Zr<sub>9</sub>Pt<sub>11</sub> (I4/m, tetragonal), r²SCAN geometry
functional: DFT-PBEsol
ballistic conductance per area (across the (001) plane): 0.376 ×10¹⁵ S/m²
ballistic conductance per area (across the (100) plane): 0.320 ×10¹⁵ S/m²
ballistic conductance per area (across the (110) plane): 0.317 ×10¹⁵ S/m²
ballistic conductance per area (across the (101) plane): 0.361 ×10¹⁵ S/m²
ballistic conductance per area (across the (111) plane): 0.352 ×10¹⁵ S/m²

NiAs-type NiBi (P63/mmc)
functional: RPBE
remark: not checked against measurements
ballistic conductance per area (across the (0001) plane): 0.745 ×10¹⁵ S/m²
ballistic conductance per area (across the (10-10) plane): 0.870 ×10¹⁵ S/m²
ballistic conductance per area (across the (11-20) plane): 0.890 ×10¹⁵ S/m²
ballistic conductance per area (across the (10-11) plane): 0.823 ×10¹⁵ S/m²
ballistic conductance per area (mean over all planes): 0.822 ×10¹⁵ S/m²

GeNb3S6 (P63/mcm), r2SCAN structure
functional: DFT (r2SCAN)
ballistic conductance per area (across the (0001) plane): 0.0675 ×10¹⁵ S/m²
ballistic conductance per area (across the (10-10) plane): 0.267 ×10¹⁵ S/m²
ballistic conductance per area (across the (11-20) plane): 0.267 ×10¹⁵ S/m²
ballistic conductance per area (across the (10-11) plane): 0.252 ×10¹⁵ S/m²

SrAg<sub>2</sub>Si<sub>2</sub> (I4/mmm, tetragonal)
functional: r²SCAN + spin-orbit coupling
remark: not checked against measurements
ballistic conductance per area (across the (001) plane): 0.540 ×10¹⁵ S/m²
ballistic conductance per area (across the (100) plane): 0.453 ×10¹⁵ S/m²
ballistic conductance per area (across the (110) plane): 0.452 ×10¹⁵ S/m²
ballistic conductance per area (across the (101) plane): 0.469 ×10¹⁵ S/m²
ballistic conductance per area (across the (111) plane): 0.457 ×10¹⁵ S/m²
ballistic conductance per area (mean over all planes): 0.486 ×10¹⁵ S/m²

BaIrP (P213), r2SCAN structure
functional: hybrid DFT (HSE06)
ballistic conductance per area (across the (001) plane): 0.183 ×10¹⁵ S/m²
ballistic conductance per area (across the (110) plane): 0.191 ×10¹⁵ S/m²
ballistic conductance per area (across the (111) plane): 0.202 ×10¹⁵ S/m²

fcc Pb
functional: r²SCAN + spin-orbit coupling
remark: not checked against measurements; the lattice has imaginary phonons at 295 K in one or more functionals
ballistic conductance per area (across the (001) plane): 0.912 ×10¹⁵ S/m²
ballistic conductance per area (across the (110) plane): 0.824 ×10¹⁵ S/m²
ballistic conductance per area (across the (111) plane): 0.870 ×10¹⁵ S/m²
ballistic conductance per area (mean over all planes): 0.869 ×10¹⁵ S/m²

Pd<sub>3</sub>Te<sub>2</sub> (Cmcm, orthorhombic), r2SCAN-relaxed structure, a < c < b
functional: DFT-PBEsol
ballistic conductance per area (across the (111) plane): 0.624 ×10¹⁵ S/m²

LaPd<sub>2</sub>Sb<sub>2</sub> (P4/nmm, tetragonal), r²SCAN geometry
functional: DFT-PBEsol
ballistic conductance per area (across the (001) plane): 0.250 ×10¹⁵ S/m²
ballistic conductance per area (across the (100) plane): 0.386 ×10¹⁵ S/m²
ballistic conductance per area (across the (110) plane): 0.373 ×10¹⁵ S/m²
ballistic conductance per area (across the (101) plane): 0.377 ×10¹⁵ S/m²
ballistic conductance per area (across the (111) plane): 0.366 ×10¹⁵ S/m²

LaNi<sub>2</sub>Sn<sub>2</sub> (I4/mmm, tetragonal), r²SCAN geometry
functional: hybrid DFT (HSE06)
ballistic conductance per area (across the (001) plane): 0.668 ×10¹⁵ S/m²
ballistic conductance per area (across the (100) plane): 0.534 ×10¹⁵ S/m²
ballistic conductance per area (across the (110) plane): 0.531 ×10¹⁵ S/m²
ballistic conductance per area (across the (101) plane): 0.583 ×10¹⁵ S/m²
ballistic conductance per area (across the (111) plane): 0.554 ×10¹⁵ S/m²

L12 Pt<sub>3</sub>Al, r²SCAN geometry
functional: DFT (r2SCAN)
remark: the lattice has imaginary phonons at 295 K in one or more functionals
ballistic conductance per area (across the (001) plane): 0.773 ×10¹⁵ S/m²
ballistic conductance per area (across the (110) plane): 0.744 ×10¹⁵ S/m²
ballistic conductance per area (across the (111) plane): 0.763 ×10¹⁵ S/m²

AuCd3 (P63cm), r2SCAN structure
functional: hybrid DFT (HSE06)
ballistic conductance per area (across the (0001) plane): 0.422 ×10¹⁵ S/m²
ballistic conductance per area (across the (10-10) plane): 0.478 ×10¹⁵ S/m²
ballistic conductance per area (across the (11-20) plane): 0.493 ×10¹⁵ S/m²
ballistic conductance per area (across the (10-11) plane): 0.479 ×10¹⁵ S/m²

β-MgPd3 (Pm-3m), r2SCAN structure
functional: DFT-PBEsol
ballistic conductance per area (across the (001) plane): 0.938 ×10¹⁵ S/m²
ballistic conductance per area (across the (110) plane): 0.980 ×10¹⁵ S/m²
ballistic conductance per area (across the (111) plane): 0.990 ×10¹⁵ S/m²

Hf<sub>2</sub>PdH<sub>2</sub> (I4/mmm, tetragonal), r²SCAN geometry
functional: DFT (r2SCAN)
ballistic conductance per area (across the (001) plane): 0.820 ×10¹⁵ S/m²
ballistic conductance per area (across the (100) plane): 0.876 ×10¹⁵ S/m²
ballistic conductance per area (across the (110) plane): 0.862 ×10¹⁵ S/m²
ballistic conductance per area (across the (101) plane): 0.885 ×10¹⁵ S/m²
ballistic conductance per area (across the (111) plane): 0.874 ×10¹⁵ S/m²

Heusler LiAg2In (Fm-3m)
functional: r²SCAN + spin-orbit coupling
remark: not checked against measurements
ballistic conductance per area (across the (001) plane): 0.795 ×10¹⁵ S/m²
ballistic conductance per area (across the (110) plane): 0.768 ×10¹⁵ S/m²
ballistic conductance per area (across the (111) plane): 0.795 ×10¹⁵ S/m²
ballistic conductance per area (mean over all planes): 0.784 ×10¹⁵ S/m²

LaGeI (P-3m1, trigonal), r²SCAN geometry
functional: LAK
remark: without dispersion, so weakly bound layers or chains may lie too far apart
ballistic conductance per area (across the (0001) plane): 0.0240 ×10¹⁵ S/m²
ballistic conductance per area (across the (10-10) plane): 0.251 ×10¹⁵ S/m²
ballistic conductance per area (across the (11-20) plane): 0.261 ×10¹⁵ S/m²
ballistic conductance per area (across the (10-11) plane): 0.239 ×10¹⁵ S/m²

La<sub>3</sub>Pd<sub>4</sub> (R-3, rhombohedral), r²SCAN geometry
functional: DFT (r2SCAN)
ballistic conductance per area (across the (0001) plane): 0.390 ×10¹⁵ S/m²
ballistic conductance per area (across the (10-10) plane): 0.247 ×10¹⁵ S/m²
ballistic conductance per area (across the (11-20) plane): 0.248 ×10¹⁵ S/m²
ballistic conductance per area (across the (10-11) plane): 0.365 ×10¹⁵ S/m²